Simulation summary

## CdSrS₂O₈ (R3̄)
SevenNet-0 (machine-learned potential) results
single-crystal elastic constant C44: 27.31 GPa
Poisson's ratio (Voigt–Reuss–Hill average): 0.313
polycrystalline longitudinal sound velocity: 4.556 km/s
transverse sound velocity vt of the polycrystalline aggregate: 2.377 km/s
Debye temperature (elastic): 335.6 K

## CuPd₃Fe₂ (P4/mmm)
EAM (force field) results
single-crystal elastic constant C44: 79.26 GPa
Poisson's ratio (Voigt–Reuss–Hill average): 0.365
polycrystalline longitudinal sound velocity: 4.792 km/s
transverse sound velocity vt of the polycrystalline aggregate: 2.212 km/s
Debye temperature (elastic): 312.5 K

## Li2ZnSnS4 (I-42m)
PET-OMAD-S (machine-learned potential) results
single-crystal elastic constant C44: 20.64 GPa
Poisson's ratio (Voigt–Reuss–Hill average): 0.315
polycrystalline longitudinal sound velocity: 4.576 km/s
transverse sound velocity vt of the polycrystalline aggregate: 2.380 km/s
Debye temperature (elastic): 288.6 K

## HgZnGe₂Bi₄ (I4̄)
SevenNet-l3i5 (machine-learned potential) results
single-crystal elastic constant C44: 6.03 GPa
Poisson's ratio (Voigt–Reuss–Hill average): 0.428
polycrystalline longitudinal sound velocity: 2.389 km/s
transverse sound velocity vt of the polycrystalline aggregate: 0.845 km/s
Debye temperature (elastic): 87.24 K

## Ga₄In₃As₇ (R3m)
DFT-PBEsol results
single-crystal elastic constant C44: 29.80 GPa
Poisson's ratio (Voigt–Reuss–Hill average): 0.271
Vickers hardness (empirical model): 5.006 GPa
polycrystalline longitudinal sound velocity: 4.406 km/s
transverse sound velocity vt of the polycrystalline aggregate: 2.468 km/s
Debye temperature (elastic): 279.6 K

## CuKS (P6̄m2)
PET-OMat-S (machine-learned potential) results
single-crystal elastic constant C44: 18.06 GPa
Poisson's ratio (Voigt–Reuss–Hill average): 0.235
polycrystalline longitudinal sound velocity: 4.941 km/s
transverse sound velocity vt of the polycrystalline aggregate: 2.908 km/s
Debye temperature (elastic): 342.3 K

## NiNbSrAs₂ (I4̄m2)
PET-OMat-S (machine-learned potential) results
single-crystal elastic constant C44: 23.27 GPa
Poisson's ratio (Voigt–Reuss–Hill average): 0.344
polycrystalline longitudinal sound velocity: 4.002 km/s
transverse sound velocity vt of the polycrystalline aggregate: 1.950 km/s
Debye temperature (elastic): 236.2 K

## Nb4C3N (P4/mmm)
PET-MAD-S 1.6 (machine-learned potential) results
single-crystal elastic constant C44: 82.64 GPa
Poisson's ratio (Voigt–Reuss–Hill average): 0.291
polycrystalline longitudinal sound velocity: 7.177 km/s
transverse sound velocity vt of the polycrystalline aggregate: 3.899 km/s
Debye temperature (elastic): 577.8 K